First-principles data

GaAs (space group F-43m) doped with 6.9×10²⁰ cm⁻³ Ge occupying 3.12% of the Ga sublattice (periodically repeated neutral dopants, lattice constants fixed at the undoped r2SCAN values, no SOC) was studied in LAK on r2SCAN geometries (remark: the same calculation in HSE06 missed its lab check), where its band-filling shift of the absorption edge for as many electrons in the rigid bands of the dopant-free host equals 0.644 eV, its optical effective mass for the same electron doping modeled by a rigid Fermi-level shift in the undoped host equals 0.212 mₑ and its rigid-band unscreened plasma energy of the pristine host at equal electron density equals 2.11 eV.
Within LAK on r2SCAN geometries, tetragonal SnO$_2$ (P42/mnm) with 3.12% of the O atoms replaced by H (1.7×10²¹ cm⁻³) (periodically repeated neutral dopants, lattice constants fixed at the undoped r2SCAN values, no SOC) (remark: the same calculation in HSE06 missed its lab check) is found to have a band-filling shift of the absorption edge for as many electrons in the rigid bands of the dopant-free host of 1.776 eV, an optical effective mass for the same electron doping modeled by a rigid Fermi-level shift in the undoped host of 0.454 mₑ and a rigid-band unscreened plasma energy of the pristine host at equal electron density of 2.29 eV.
Within HSE06 on r2SCAN geometries, InAs (space group F-43m) doped with 6.6×10²⁰ cm⁻³ Si occupying 3.7% of the As sublattice (periodic doping, neutral charge state, lattice vectors held at pristine r2SCAN+rVV10 values, SOC off) (remark: this method missed its lab check) is found to have a Burstein–Moss shift of the undoped host at the same hole concentration in the rigid-band approximation of 0.414 eV, a conductivity effective mass of the undoped host with the same number of holes in the rigid-band model of 0.457 mₑ and an unscreened free-carrier plasma energy from rigid emptying of the undoped host's valence bands to the same hole concentration of 1.41 eV.
Within TASK on r2SCAN geometries, InGaZnO4 (R3m) with Sn on 6.25% of the In sites (7.7×10²⁰ cm⁻³) (crystal with Ga and Zn in separate layers, periodic array of neutral dopants, at the undoped r2SCAN lattice, no spin-orbit coupling) (remark: the same calculation in HSE06 missed its lab check) is found to have a band-filling shift of the absorption edge for as many electrons in the rigid bands of the dopant-free host of 0.922 eV, an optical effective mass for the same electron doping modeled by a rigid Fermi-level shift in the undoped host of 0.402 mₑ and a rigid-band unscreened plasma energy of the pristine host at equal electron density of 1.62 eV.
heavily Ge-doped GaN (P6₃mc) at a doping level of 9.2×10²⁰ cm⁻³ (2.08% of Ga replaced) (periodically repeated neutral dopants, lattice constants fixed at the undoped r2SCAN values, no SOC) was studied in HSE06 on r2SCAN geometries (remark: this method missed its lab check), where its band-filling shift of the absorption edge for as many electrons in the rigid bands of the dopant-free host equals 1.324 eV, its optical effective mass for the same electron doping modeled by a rigid Fermi-level shift in the undoped host equals 0.406 mₑ and its rigid-band unscreened plasma energy of the pristine host at equal electron density equals 1.76 eV.
Within TASK on r2SCAN geometries, diamond-structure Ge (Fd-3m) in which P replaces 0.463% of the atoms (N_P = 2.0×10²⁰ cm⁻³) (periodic charge-neutral doping, pristine r2SCAN lattice constants, SOC not included, using the L-valley conduction band edge) (remark: the same calculation in HSE06 missed its lab check) is found to have a band-filling shift of the absorption edge for as many electrons in the rigid bands of the dopant-free host of 0.299 eV, an optical effective mass for the same electron doping modeled by a rigid Fermi-level shift in the undoped host of 0.140 mₑ and a rigid-band unscreened plasma energy of the pristine host at equal electron density of 1.41 eV.
Within DFT (r2SCAN), heavily Hf-doped ZnO (P6₃mc) at a doping level of 5.9×10²⁰ cm⁻³ (1.39% of Zn replaced) (periodically repeated neutral dopants, lattice constants fixed at the undoped r2SCAN values, no SOC) (remark: the same calculation in HSE06 missed its lab check) is found to have a band-filling shift of the absorption edge for as many electrons in the rigid bands of the dopant-free host of 1.353 eV, an optical effective mass for the same electron doping modeled by a rigid Fermi-level shift in the undoped host of 0.470 mₑ and a rigid-band unscreened plasma energy of the pristine host at equal electron density of 1.86 eV.
Within TASK on r2SCAN geometries, Ge (Fd-3m) with B on 0.463% of the Ge sites (2.0×10²⁰ cm⁻³) (periodic array of neutral dopants, at the undoped r2SCAN lattice, no spin-orbit coupling, conduction band edge taken at L) (remark: the same calculation in HSE06 missed its lab check) is found to have an increase in the absorption threshold energy on adding the same number of holes to the undoped host in jellium of 0.334 eV, a Drude effective mass of the pure host with as many valence-band holes on a homogeneous negative background of 0.239 mₑ and an unscreened free-carrier plasma energy of the dopant-free host under p-type jellium doping to the same carrier concentration of 1.08 eV.
Within HSE06 on r2SCAN geometries, β-Ga$_2$O$_3$ (C2/m) containing Zr_Ga defects at 9.5×10²⁰ cm⁻³ (2.5% of all Ga sites) (neutral dopant in a periodic supercell, site coordinated by 6 O, undoped r2SCAN lattice parameters, without SOC) (remark: this method missed its lab check) is found to have a band-filling shift of the absorption edge for as many electrons in the rigid bands of the dopant-free host of 1.058 eV, an optical effective mass for the same electron doping modeled by a rigid Fermi-level shift in the undoped host of 0.413 mₑ and a rigid-band unscreened plasma energy of the pristine host at equal electron density of 1.78 eV.
InAs (F-43m) with S on 3.12% of the As sites (5.6×10²⁰ cm⁻³) (periodic array of neutral dopants, at the undoped r2SCAN+rVV10 lattice, no spin-orbit coupling) was studied in TASK on r2SCAN geometries (remark: the same calculation in HSE06 missed its lab check), where its band-filling shift of the absorption edge for as many electrons in the rigid bands of the dopant-free host equals 1.381 eV, its optical effective mass for the same electron doping modeled by a rigid Fermi-level shift in the undoped host equals 0.263 mₑ and its rigid-band unscreened plasma energy of the pristine host at equal electron density equals 1.71 eV.
GaAs (space group F-43m) doped with 8.1×10²⁰ cm⁻³ Zn occupying 3.7% of the Ga sublattice (periodically repeated neutral dopants, lattice constants fixed at the undoped r2SCAN values, no SOC) was studied in HSE06 on r2SCAN geometries (remark: this method missed its lab check), where its absorption-edge blueshift equals 0.428 eV, its free-hole optical mass m$_{opt}$ equals 0.406 mₑ and its unscreened Drude plasma energy equals 1.66 eV.
Within LAK on r2SCAN geometries, InAs (F-43m) with Se on 3.12% of the As sites (5.6×10²⁰ cm⁻³) (periodic array of neutral dopants, at the undoped r2SCAN+rVV10 lattice, no spin-orbit coupling) (remark: the same calculation in HSE06 missed its lab check; the sampled k-points may miss some valleys) is found to have an upward shift of the absorption onset energy (pristine host, same electron density, uniform neutralising background) of 1.282 eV, an optical effective mass of the undoped host with the same number of electrons added in a jellium background of 0.251 mₑ and a bare plasma frequency ω$_p$ of the dopant-free host with equally many electrons in jellium of 1.75 eV.
diamond-structure Ge (Fd-3m) in which B replaces 0.781% of the atoms (N_B = 3.4×10²⁰ cm⁻³) (periodic charge-neutral doping, pristine r2SCAN lattice constants, SOC not included, using the L-valley conduction band edge) was studied in DFT (r2SCAN) (remark: the same calculation in HSE06 missed its lab check), where its Burstein–Moss shift of the undoped host at the same hole concentration in the rigid-band approximation equals 0.421 eV, its conductivity effective mass of the undoped host with the same number of holes in the rigid-band model equals 0.267 mₑ and its unscreened free-carrier plasma energy from rigid emptying of the undoped host's valence bands to the same hole concentration equals 1.33 eV.
diamond-structure Ge (Fd-3m) in which P replaces 1.56% of the atoms (N_P = 6.8×10²⁰ cm⁻³) (periodic charge-neutral doping, pristine r2SCAN lattice constants, SOC not included, using the L-valley conduction band edge) was studied in LAK on r2SCAN geometries (remark: the same calculation in HSE06 missed its lab check; the sampled k-points may miss some valleys), where its upward shift of the absorption onset energy (pristine host, same electron density, uniform neutralising background) equals 0.363 eV, its optical effective mass of the undoped host with the same number of electrons added in a jellium background equals 0.180 mₑ and its bare plasma frequency ω$_p$ of the dopant-free host with equally many electrons in jellium equals 2.29 eV.
Within HSE06 on r2SCAN geometries, InAs (space group F-43m) doped with 5.6×10²⁰ cm⁻³ Ge occupying 3.12% of the As sublattice (periodic doping, neutral charge state, lattice vectors held at pristine r2SCAN+rVV10 values, SOC off) (remark: this method missed its lab check) is found to have a Burstein–Moss shift of the undoped host at the same hole concentration in the rigid-band approximation of 0.387 eV, a conductivity effective mass of the undoped host with the same number of holes in the rigid-band model of 0.450 mₑ and an unscreened free-carrier plasma energy from rigid emptying of the undoped host's valence bands to the same hole concentration of 1.30 eV.
Within DFT (r2SCAN), GaAs (space group F-43m) doped with 6.9×10²⁰ cm⁻³ Zn occupying 3.12% of the Ga sublattice (periodically repeated neutral dopants, lattice constants fixed at the undoped r2SCAN values, no SOC) (remark: the same calculation in HSE06 missed its lab check) is found to have a Burstein–Moss shift of the undoped host at the same hole concentration in the rigid-band approximation of 0.417 eV, a conductivity effective mass of the undoped host with the same number of holes in the rigid-band model of 0.409 mₑ and an unscreened free-carrier plasma energy from rigid emptying of the undoped host's valence bands to the same hole concentration of 1.52 eV.
Sb-doped InGaZnO$_4$ (R3m, 11.1% of Zn sites substituted, 1.4×10²¹ cm⁻³) (crystalline, Ga and Zn in distinct layers, ordered neutral dopants, lattice constants fixed at pristine r2SCAN values, SOC neglected) was studied in DFT (r2SCAN) (remark: the same calculation in HSE06 missed its lab check), where its band-filling shift of the absorption edge for as many electrons in the rigid bands of the dopant-free host equals 1.350 eV, its optical effective mass for the same electron doping modeled by a rigid Fermi-level shift in the undoped host equals 0.467 mₑ and its rigid-band unscreened plasma energy of the pristine host at equal electron density equals 2.01 eV.
Within HSE06 on r2SCAN geometries, tetragonal SnO$_2$ (P42/mnm) with 2.08% of the O atoms replaced by Cl (1.1×10²¹ cm⁻³) (neutral dopants in a periodic supercell, undoped r2SCAN lattice parameters, C$_{2v}$ site symmetry, without SOC) (remark: this method missed its lab check; another form is close in energy, and other methods may prefer it) is found to have a band-filling shift of the absorption edge for as many electrons in the rigid bands of the dopant-free host of 1.510 eV, an optical effective mass for the same electron doping modeled by a rigid Fermi-level shift in the undoped host of 0.386 mₑ and a rigid-band unscreened plasma energy of the pristine host at equal electron density of 2.03 eV.
Within HSE06 on r2SCAN geometries, P63mc GaN containing 1.2×10²¹ cm⁻³ of Si_Ga substitutional defects (2.78% of Ga sites) (periodically repeated neutral dopants, lattice constants fixed at the undoped r2SCAN values, no SOC) (remark: this method missed its lab check) is found to have a band-filling shift of the absorption edge for as many electrons in the rigid bands of the dopant-free host of 1.528 eV, an optical effective mass for the same electron doping modeled by a rigid Fermi-level shift in the undoped host of 0.446 mₑ and a rigid-band unscreened plasma energy of the pristine host at equal electron density of 1.94 eV.
Ge:Ga (Fd-3m, 3.12 at.% substitutional, N_Ga = 1.4×10²¹ cm⁻³) (periodic charge-neutral doping, pristine r2SCAN lattice constants, SOC not included, using the L-valley conduction band edge) was studied in DFT (r2SCAN) (remark: the same calculation in HSE06 missed its lab check), where its absorption-edge blueshift equals 0.883 eV, its free-hole optical mass m$_{opt}$ equals 0.314 mₑ and its unscreened Drude plasma energy equals 2.45 eV.
Within HSE06 on r2SCAN geometries, β-Ga$_2$O$_3$ (C2/m) containing F_O defects at 9.5×10²⁰ cm⁻³ (1.67% of all O sites) (neutral dopant in a periodic supercell, site coordinated by 3 Ga (1 tetrahedral), undoped r2SCAN lattice parameters, C$_s$ site symmetry, without SOC) (remark: this method missed its lab check; another form is close in energy, and other methods may prefer it) is found to have a band-filling shift of the absorption edge for as many electrons in the rigid bands of the dopant-free host of 1.058 eV, an optical effective mass for the same electron doping modeled by a rigid Fermi-level shift in the undoped host of 0.413 mₑ and a rigid-band unscreened plasma energy of the pristine host at equal electron density of 1.78 eV.
InAs (space group F-43m) doped with 6.6×10²⁰ cm⁻³ S occupying 3.7% of the As sublattice (periodic doping, neutral charge state, lattice vectors held at pristine r2SCAN+rVV10 values, SOC off) was studied in DFT (r2SCAN) (remark: the same calculation in HSE06 missed its lab check; the sampled k-points may miss some valleys), where its upward shift of the absorption onset energy (pristine host, same electron density, uniform neutralising background) equals 1.438 eV, its optical effective mass of the undoped host with the same number of electrons added in a jellium background equals 0.238 mₑ and its bare plasma frequency ω$_p$ of the dopant-free host with equally many electrons in jellium equals 1.95 eV.
InGaZnO4 (R3m) with H on 6.25% of the O sites (3.1×10²¹ cm⁻³) (crystal with Ga and Zn in separate layers, periodic array of neutral dopants, site beside 1 Ga and 3 Zn, at the undoped r2SCAN lattice, no spin-orbit coupling) was studied in HSE06 on r2SCAN geometries (remark: this method missed its lab check), where its band-filling shift of the absorption edge for as many electrons in the rigid bands of the dopant-free host equals 2.012 eV, its optical effective mass for the same electron doping modeled by a rigid Fermi-level shift in the undoped host equals 0.637 mₑ and its rigid-band unscreened plasma energy of the pristine host at equal electron density equals 2.58 eV.
P63mc GaN containing 2.7×10²¹ cm⁻³ of Be_Ga substitutional defects (6.25% of Ga sites) (periodically repeated neutral dopants, lattice constants fixed at the undoped r2SCAN values, no SOC) was studied in HSE06 on r2SCAN geometries (remark: this method missed its lab check; the Fermi level is uncertain), where its absorption-edge blueshift equals 0.390 eV.